{"formula": "oxidation of the Ge–H bond in the germanium cluster model GeH2(GeH3)-H by ClO⁻ in water", "case": "+3 explicit H2O, 1 M etchant, 1-step oxidation", "xc": "ωB97M-V/SMD//B3LYP-D4", "remark": "this method missed its lab check", "electronic energy of the entrance-channel complex relative to the separated-reactant asymptote [kJ mol⁻¹]": -21.6, "electronic energy of the transition state relative to the separated reactants (Ge-O forms, H-O forms, Ge-H breaks and O-Cl breaks) [kJ/mol]": 74.7, "Eel(product complex) − Eel(separated reactants) [kJ mol⁻¹]": -388.7}
{"formula": "surface reaction HCOOH* → HCO* + OH* on the (10-15) facet of Ru precovered with 1.8 acac nm⁻²", "case": "1.69 nm² cell, acac: acetylacetonate", "xc": "harmonic transition-state theory on RPBE//rev-vdW-DF2", "remark": "any barrier to entering the layer is left out", "log₁₀ of the reaction probability per gas-surface collision at 300 °C, without blocking by the layer": -5.2}
{"formula": "ZrCp(NMe2)3 adsorbed on bare Cu(100)", "case": "coverage 0.99 per nm², intact", "xc": "r2SCAN+rVV10", "remark": "this method missed its lab check", "adsorption energy (negative if bound) [eV]": -1.90}
{"formula": "sinoite (disilicon dinitride oxide)", "case": "defect pair of a N-on-O antisite and a substitutional B impurity at the Si site (N_O–B_Si), charge -1, spin 1/2, about C1 symmetry, nucleus: N with 1 B at 1.60 Å and 2 Si at 1.70 to 1.71 Å, 2.43 Å from the atom with the most spin", "xc": "HSE06 hybrid DFT", "smallest-magnitude principal value of the ¹⁴N hyperfine tensor [MHz]": 12.4, "intermediate-magnitude principal value of the ¹⁴N hyperfine tensor [MHz]": 12.6, "A(¹⁴N) principal value (largest in magnitude) [MHz]": 22.1, "core-polarization contribution to the ¹⁴N isotropic hyperfine coupling constant [MHz]": -2.86}
{"formula": "a-InGaZnO (In:Ga:Zn = 4:1:1)", "case": "O atom (bonded to 3 In and 1 Zn; 3.58 Å from the defect) at an O vacancy (charge +2; the missing O was bonded to 2 In and 1 Ga; nearest metals In at 2.5 Å, Ga at 2.6 Å, In at 2.6 Å, In at 3.2 Å and In at 3.5 Å)", "xc": "HSE06 on r2SCAN geometries", "remark": "such values missed their lab check; a learned potential made the glass; the sign means little, as η is near 1", "C_Q (e²qQ/h) of ¹⁷O [MHz]": -0.65}
{"formula": "calcium difluoride", "sg": "Fm-3m, cubic", "case": "defect pair of the F self-interstitial and a substitutional La impurity at the Ca site (F_i–La_Ca), ground-state structure at each charge state q", "xc": "HSE06 hybrid DFT", "remark": "the supercell may bias an open shell's anisotropy; not checked against measurements", "min. slope of formation energy vs. (001) biaxial tensile strain across orientational variants of the defect, q = +1, EF = VBM [meV/%]": -136, "biaxial strain coefficient of the defect formation energy ((001) plane, tensile positive), highest value over all orientations, charge state +1, Fermi energy at the valence-band edge [meV/%]": -126, "rate of change of the formation energy with uniaxial-stress tensile strain along [110], q = +1, Fermi energy at the valence band edge, lowest value over orientations [meV/%]": -50, "formation energy change per unit tensile strain under [110] uniaxial stress, highest value over orientations, q = +1, EF at the valence band maximum [meV/%]": -19}
{"formula": "thermal ALD of CoSi on Co/Si-terminated CoSi(100) from CoCp2, then Si3H8", "case": "doses: 10 Pa for 2 s then 100 Pa for 10 s, with 5 s purges", "xc": "a mean-field microkinetic model on rev-vdW-DF2 (worse than guessing on published processes)", "remark": "this model missed its lab check; growth from the precursor alone may be false; the model has no sink for the precursor's carbon, so any that stays limits growth; no growth of CoSi, with solid C favoured; that may be false, as this functional puts deposition too far uphill", "net growth per cycle (GPC) of Co at 200 °C [atoms/nm²]": 0.00, "net growth per cycle (GPC) of Si at 200 °C [atoms/nm²]": 0.00, "net growth per cycle (GPC) of Co at 400 °C [atoms/nm²]": 0.048, "net growth per cycle (GPC) of Si at 400 °C [atoms/nm²]": 0.096}
{"formula": "SrTiO3/SrZrO3 superlattice (perovskite structure, (001) orientation)", "case": "2/2 SL, zero-stress cell, space group 26 (Pmc2₁), pseudocubic frame, a ≤ b", "xc": "DFT (PBEsol)", "remark": "the same calculation in PBEsol on the r2SCAN+rVV10 structure missed its lab check", "ε∞,aa": 5.03, "bb component of the electronic dielectric tensor": 5.03, "clamped-ion dielectric constant in the c direction": 5.19}
{"formula": "elemental silicon-I", "case": "defect pair of a substitutional Ga impurity and a substitutional Ga impurity (Ga_Si–Ga_Si), N↑ − N↓ equivalent to 0 μB at q = 0 and 1 μB at q = -1", "xc": "DD-r2SCAN", "remark": "from an extrapolated curve; such barriers missed their lab check, and real ones can be far lower", "Eb,n (classical, CC diagram, q = 0 before capture) [eV]": 0.09}
{"formula": "hydroxylated anatase TiO2(001), with 4.7 terminal OH per nm²", "case": "Al atom (in AlCl2; bonded to 2 Cl, and to 2 O of the surface) of the adsorbed product of the step O-H* + AlCl3 → O-AlCl2* + HCl, coverage 0.78 per nm²", "xc": "r2SCAN ΔSCF on r2SCAN+rVV10 geometries", "remark": "its lab check passed, but had no case like this; the real surface's full reconstruction is left out; its calibration, in a metal, may not carry over; the product may have lower forms", "Al 2p3/2 core ionization energy (relative to the vacuum level of the surface with no adsorbate, calibrated using one experimental peak) [eV]": 79.91}
{"formula": "amorphous Ga-Zn oxide (Ga:Zn = 5:1)", "case": "Ga atom (bonded to 4 O; 2.88 Å from the defect) at interstitial H (charge -1; as H on metal; nearest metals Ga at 1.6 Å, Ga at 1.6 Å, Ga at 2.9 Å, Ga at 3.0 Å and Ga at 3.3 Å)", "xc": "r2SCAN meta-GGA", "remark": "not checked against measurements; a learned potential made the glass; usually not the lowest form at this charge; without the cell's charged background, about 0.2 eV higher per unit of positive charge; with the core hole its sign may differ", "initial-state contribution to the Ga 1s binding energy shift from the average over Ga atoms in the defect-free film [eV]": 0.06, "change in the atom's initial-state Ga 1s binding energy on introducing the defect [eV]": -0.13}
{"formula": "H-terminated Ge(100)-(2×1) (one H per dimer atom)", "case": "etch step (*Ge)2GeF2 + HF(g) + NH3(g) → (*Ge)GeF3 + *GeH + NH3(g) (HF breaking the Ge-Ge back bond, with NH3 as the proton's relay; once the site has reacted with 1 HF), simulation box with 1.28 nm² in-plane area", "xc": "RPBE//r2SCAN+rVV10", "remark": "not checked against measurements", "pre-reaction coadsorption energy of the two molecules (negative values indicate binding) [eV]": -0.32, "reaction energy from separated reactants to separated products [eV]": 0.29, "relative energy of the adsorbed product state (separated reactants = 0) [eV]": 0.34, "E_des of the gaseous product [eV]": -0.04}
{"formula": "amorphous In-Ga-Zn oxide (In:Ga:Zn = 5:1:6)", "case": "O atom (bonded to 2 In and 2 Zn; 3.62 Å from the defect) at two interstitial H from a split H2 (charge 0; as one H on metal and a hydroxyl; the metals nearest to either H are Zn at 1.7 Å, Zn at 1.8 Å, In at 2.7 Å, Zn at 2.7 Å and Zn at 2.7 Å)", "xc": "r2SCAN meta-GGA", "remark": "such values missed their lab check; a learned potential made the glass", "C_Q (e²qQ/h) of ¹⁷O [MHz]": -1.97, "quadrupole asymmetry parameter η": 0.71}
{"formula": "a-InGaZnO (In:Ga:Zn = 1:1:2)", "case": "O atom (neighbours Ga at 1.85 Å (which has 4 O), Ga at 1.87 Å (4 O), Zn at 1.90 Å (4 O)), pristine, quenched model 7, 1 eV broadening, energies calibrated against the measured ZnO peak", "xc": "r2SCAN with half a core hole", "remark": "such values missed their lab check; a learned potential made the glass", "O K-edge onset energy (σ = 0.25 Mb) [eV]": 532.82, "O K-edge XAS intensity-weighted average energy (IWAE, 528–548 eV) [eV]": 539.01, "O K-edge NEXAFS peak position (1st of 3) [eV]": 537.2, "O K-edge XAS peak position (peak 2 of 3) [eV]": 542.0, "O K-edge XANES peak position (peak 3 of 3) [eV]": 545.5}
{"formula": "wurtzite CdS", "sg": "P63mc", "case": "Te on S's site", "xc": "HSE06 hybrid DFT", "remark": "this charge state isn't settled", "distance between Te and its nearest neighbor Cd in the +1 charge state [Å]": 2.79, "Te dopant offset from the lattice site at q = +1 [Å]": 0.04}
{"formula": "MoS2 monolayer with 1.4 added F atoms/nm²", "case": "recoil ejection of F from the surface, primary knock-on atom F in the topmost position, 1 F–S bond to the slab, directed along the normal toward vacuum, 1.40 nm² cell, 0 K", "xc": "RPBE on r2SCAN geometries", "remark": "not checked against measurements", "rigid dissociation energy for loss of neutral F (no atoms relaxed) [eV]": 2.23}
{"formula": "a shorted capacitor of tetragonal (P4mm) BaTiO3 (001) between O-ended IrO2(110) electrodes", "case": "11 cation planes thick, ending in BaO, rutile IrO2 strained to fit the film, single domain, polarity named as it started, at the interface that the polarization points away from", "xc": "r2SCAN+rVV10", "remark": "not checked against measurements; the film didn't stay uniform, so its phase and any polarization are only the starting ones; an interface reacted", "height of the first electrode layer above the film's outermost cations [Å]": 1.97, "buckling of the first electrode layer [Å]": 0.07, "QTAIM charge per unit area on the closer half of the electrode [e/nm²]": -0.84, "mean QTAIM charge of the outermost O atoms in the film [e]": -1.10, "maximum vertical offset Δz of the film's O from its outermost cations (positive toward the electrode) [Å]": 1.26}
{"formula": "a-InGaZnO (In:Ga:Zn = 3:1:1)", "case": "O atom (neighbours Ga at 1.94 Å (which has 4 O), Zn at 2.06 Å (4 O), In at 2.20 Å (5 O), In at 2.40 Å (5 O); 2.63 Å from the defect) at an O vacancy (charge +2; the missing O was bonded to 3 In; nearest metals In at 2.2 Å, In at 2.5 Å, In at 3.1 Å, Ga at 3.5 Å and In at 3.5 Å)", "xc": "HSE06 ΔSCF on r2SCAN geometries", "remark": "not checked against measurements; a learned potential made the glass; without the cell's charged background, about 0.2 eV higher per unit of positive charge", "O 1s XPS binding energy shift vs. the mean over O atoms in the defect-free film [eV]": 0.65}
{"formula": "near-interface V_N, SiO2 on the polar faces of Al0.25Ga0.75N", "case": "5.9 Å deep in Al0.25Ga0.75N from interface 2, the N-polar (000-1) face of Al0.25Ga0.75N in contact with SiO2, coordinated by 2 Al and 2 Ga", "xc": "HSE06 hybrid DFT", "remark": "one site in one model; not converged with the cell's size; an unsure charge correction; this method missed its lab check", "effective correlation energy U_eff at charge state +2 [eV]": -0.04, "effective correlation energy U_eff at charge state +1 [eV]": 2.21}
{"formula": "alpha-diarsenic triselenide", "case": "substitutional Ca impurity at the As site (Ca_As), Wyckoff position 4e, coordinated by 3 Se at 2.42 Å on average", "xc": "DD-RSH-CAM", "remark": "this method missed its lab check", "lowest charge state that is stable [e]": -1}
{"formula": "uncovered, distorted (100) face of TaN in its cubic phase", "case": "I atom (bonded to Ta of the surface; one of 2 alike) of reacted SiI4 (split into I2Si (on Ta) and 2 × I (on Ta)), coverage 0.65 × 10¹⁴ cm⁻²", "xc": "r2SCAN ΔSCF on r2SCAN+rVV10 geometries", "remark": "not checked against measurements; the thin slab distorts; the surface is metastable, as it has a lower form; the slab is probably too thin, so it may be 0.4 eV off; other products may be lower", "I 3d5/2 BE shift (after adding the work function of the surface without adsorbates, reference: I attached to Si in SiI4 vapor) [eV]": -3.95, "I 3d5/2 BE shift, initial-state part (adsorbate-free surface WF added, reference: I bonded to Si in gas-phase SiI4) [eV]": -1.92, "I 3d5/2 BE shift due to final-state effects, referenced to I bound to Si in SiI4 vapor (WF of the adsorbate-free surface added to the BE) [eV]": -2.03}
{"formula": "polar Pca2_1 Hf0.5Zr0.5O2(001) slab between the Ti faces of two TiN(111) electrodes shorted together", "case": "8 cation planes thick, ordered alloy, rock-salt TiN strained to fit the film, abrupt single-domain model, polarization counted from cubic fluorite, with Hf in place of all the outermost cations at its top interface, polarized away from the top interface, planes counted from the interface that the polarization points away from", "xc": "r2SCAN+rVV10", "remark": "not checked against measurements; the film became distorted at an interface", "out-of-plane polar displacement of cations relative to anions in cation layer 2 [Å]": 0.26, "out-of-plane polar displacement of cations relative to anions in cation layer 3 [Å]": 0.27, "out-of-plane polar displacement of cations relative to anions in cation layer 4 [Å]": 0.27, "out-of-plane polar displacement of cations relative to anions in cation layer 5 [Å]": 0.27, "out-of-plane polar displacement of cations relative to anions in cation layer 6 [Å]": 0.27, "out-of-plane polar displacement of cations relative to anions in cation layer 7 [Å]": 0.18}
{"formula": "monoclinic zirconium(IV) oxide", "sg": "P2_1/c, monoclinic", "case": "substitutional Pd impurity at the Zr site (Pd_Zr), charge +1, spin 1/2, about C1 symmetry, nucleus: O with 1 Pd at 1.97 Å and 3 Zr at 2.18 to 2.32 Å, 3.97 Å from the atom with the most spin", "xc": "r2SCAN on HSE06 geometries", "remark": "a lower, rearranged state exists", "¹⁷O quadrupole coupling constant [MHz]": -6.76, "∫(ρ↑ − ρ↓) dV over the atom's Voronoi cell [electrons]": 0.002}
{"formula": "wurtzite CdSe", "sg": "P63mc", "case": "Au on Cd's site", "xc": "HSE06 hybrid DFT", "emission FWHM at room temperature for electron capture in charge state 0 [eV]": 0.24}